Calculated properties

Formula & System & Theory & Remark & Result \\
\hline
neutral N atom interacting with a neutral Tl atom in vacuum & lowest state found, E(AB) − E(A) − E(B) & scalar-relativistic MP2 & not checked against measurements & interatomic potential at 0.5 Å 903.7 eV; interatomic potential at 0.6 Å 502.9 eV; interatomic potential at 0.7 Å 289.2 eV \\
an isolated pair of neutral Si and Ga atoms & lowest electronic state found, relative to the separate atoms & scalar-relativistic MP2 & not checked against measurements; less sure, as one determinant describes the pair poorly & interatomic potential at 0.6 Å 497.3 eV \\
neutral Rb atom interacting with a neutral In atom in vacuum & lowest state found, E(AB) − E(A) − E(B) & scalar-relativistic r²SCAN & not checked against measurements & interatomic potential at 1.3 Å 66.40 eV; interatomic potential at 1.4 Å 46.19 eV; interatomic potential at 1.5 Å 32.38 eV; interatomic potential at 1.6 Å 22.84 eV; interatomic potential at 1.8 Å 11.54 eV; interatomic potential at 2 Å 5.857 eV \\
neutral F atom interacting with a neutral Ti atom in vacuum & lowest state found, E(AB) − E(A) − E(B) & scalar-relativistic ωB97M-V & not checked against measurements & interatomic potential at 0.4 Å 882.7 eV; interatomic potential at 0.45 Å 647.0 eV; interatomic potential at 0.5 Å 471.2 eV; interatomic potential at 0.6 Å 248.9 eV; interatomic potential at 0.7 Å 136.7 eV; interatomic potential at 0.8 Å 78.59 eV \\
an isolated pair of neutral Zr and Pt atoms & lowest electronic state found, relative to the separate atoms & scalar-relativistic CCSD(T) & not checked against measurements & interatomic potential at 0.35 Å 10503.0 eV; interatomic potential at 0.8 Å 662.1 eV; interatomic potential at 0.9 Å 395.6 eV; interatomic potential at 1 Å 238.8 eV \\
neutral Cs atom interacting with a neutral W atom in vacuum & lowest state found, E(AB) − E(A) − E(B) & scalar-relativistic Hartree-Fock & not checked against measurements; lacks spin-orbit coupling, which matters here & interatomic potential at 1.2 Å 148.8 eV; interatomic potential at 1.3 Å 102.0 eV; interatomic potential at 1.4 Å 69.85 eV; interatomic potential at 1.5 Å 48.44 eV; interatomic potential at 1.6 Å 33.85 eV; interatomic potential at 1.8 Å 16.62 eV \\
an isolated pair of neutral S and La atoms & lowest electronic state found, relative to the separate atoms & scalar-relativistic PBE0 & not checked against measurements & interatomic potential at 1.2 Å 71.92 eV; interatomic potential at 1.3 Å 46.76 eV; interatomic potential at 1.4 Å 29.68 eV; interatomic potential at 1.5 Å 17.84 eV; interatomic potential at 1.6 Å 9.588 eV; interatomic potential at 1.8 Å 0.106 eV \\
neutral S atom interacting with a neutral Co atom in vacuum & lowest state found, E(AB) − E(A) − E(B) & scalar-relativistic LDA & not checked against measurements & interatomic potential at 0.2 Å 8225.8 eV; interatomic potential at 0.25 Å 5171.9 eV; interatomic potential at 0.3 Å 3377.7 eV; interatomic potential at 0.35 Å 2281.2 eV; interatomic potential at 0.4 Å 1581.3 eV; interatomic potential at 0.45 Å 1127.4 eV \\